Calculated properties

Calculations on the recoil ejection of H from the surface of Si(100)-(2×1), with one H on each dimer atom, then modified (added HF: 1.7 per nm²) (kick along the outward normal to the H atom, which has 1 H-Si bond to the surface and is outermost, 1.18 nm² cell at 0 K) with PBEsol on r2SCAN geometries (remark: the same calculation in r2SCAN missed its lab check on differences between elements' cohesive energies) yield an energy to remove a neutral H atom to infinity without relaxation of 3.50 eV.
With RPBE on r2SCAN geometries, we obtain for the recoil ejection of F from the surface of initially clean Ge(100)-p(2×2) (asymmetric dimers) with 4.7 HF/nm² added (outermost F atom with 1 F-Ge bond to the surface, recoil along the outward surface normal, 1.28 nm² cell, 0 K) (remark: the same calculation in r2SCAN missed its lab check on differences between elements' cohesive energies) an energy to remove a neutral F atom to infinity without relaxation of 4.89 eV.
Calculations on the recoil ejection of Al from the surface of pristine Al(111) after an uptake of 14.5 O atoms nm⁻² (Al kicked along the outward surface normal, bonded to the surface by 9 Al-Al and 3 Al-O bonds, 0.72 Å beneath the topmost atom, 0.83 nm² supercell, T = 0 K) with r2SCAN meta-GGA (remark: this method missed its lab check on differences between elements' cohesive energies) yield an energy to remove a neutral Al atom to infinity without relaxation of 8.06 eV.
Calculations on the recoil ejection of F from the surface of Si0.5Ge0.5(100)-(2×1), with one H on each dimer atom, then modified (H replaced by F: 6.5 per nm²) (kick along the outward normal to the F atom, which has 1 F-Si bond to the surface and is outermost, 1.22 nm² cell at 0 K) with PBEsol on r2SCAN geometries (remark: not checked against measurements) yield an energy to remove a neutral F atom to infinity without relaxation of 6.95 eV.
With HSE06 on r2SCAN geometries, we obtain for the recoil ejection of Si(OH) from the surface of a-Si2N2O (NH2: 1.7 nm⁻², OH: 3.4 nm⁻², NH: 3.4 nm⁻²) (kick along the outward surface normal applied to Si(OH) as a unit, 1 Si-O and 2 Si-N surface bonds, Si 2.26 Å beneath the topmost atom, 1.18 nm² supercell, T = 0 K) (remark: not checked against measurements; a learned potential made the glass) an energy to remove a neutral Si(OH) fragment to infinity without any relaxation of 13.80 eV.
With r2SCAN meta-GGA, we obtain for the recoil ejection of TiCl4 from the surface of initially bare TiN(100), with N replaced by 3 Cl at 2.8 per nm² (TiCl4 incl. shared ligands, outward surface-normal kick, 1 Ti-N, 4 Cl-Ti surface bonds, Ti 0.48 Å below the top atom, 0.71 nm² cell, 0 K) (remark: not checked against measurements) an energy to remove a neutral TiCl4 fragment to infinity without any relaxation of 7.43 eV.
Calculations on the recoil ejection of Br from the surface of pristine Mo(110) after an uptake of 7.2 Br atoms nm⁻² (topmost Br, bonded to 3 Mo atoms of the slab, initial velocity along the outward normal, 0.84 nm² supercell, T = 0 K) with RPBE on r2SCAN geometries (remark: the same calculation in r2SCAN missed its lab check on differences between elements' cohesive energies) yield an energy to remove a neutral Br atom to infinity without relaxation of 3.07 eV.
With PBEsol on r2SCAN geometries, we obtain for the recoil ejection of Ga from the surface of clean (10-10) surface of GaN (0.99 nm² slab at 0 K, Ga launched along the outward normal from 0.26 Å below the top atom, 3 bonds to substrate N) (remark: not checked against measurements) an energy to remove a neutral Ga atom to infinity without relaxation of 9.34 eV.
With HSE06 on r2SCAN geometries, we obtain for the recoil ejection of Hf from the surface of hydroxylated monoclinic HfO2(-111) (2.3 terminal and 2.3 bridging OH per nm²) with OH replaced by Br at 0.8 per nm² (Hf pushed directly away from the surface along its normal, 6 Hf-O and 1 Hf-Br bonds holding it, 2.12 Å beneath the uppermost atom, 1.31 nm² cell at 0 K) (remark: not checked against measurements) an energy to remove a neutral Hf atom to infinity without relaxation of 24.96 eV.
With r2SCAN+rVV10 on r2SCAN geometries, we obtain for the recoil ejection of AlF from the surface of fluorinated α-Al2O3(0001), with 15.3 bridging F per nm², then modified (O replaced by 2 F: 0.7 per nm²) (outward-normal kick to the whole AlF group incl. shared ligands, 2 Al-O, 3 Al-F and 1 F-Al bonds to the surface, Al 3.50 Å below the highest atom, 1.37 nm² cell, 0 K) (remark: not checked against measurements) an energy to remove a neutral AlF fragment to infinity without any relaxation of 14.93 eV.